Computed values

1. HfO2 (P42/nmc): r²SCAN (remark: doubtful: it includes the strain energy of another functional's geometry) energy relative to the P21/c phase 47.83 meV/atom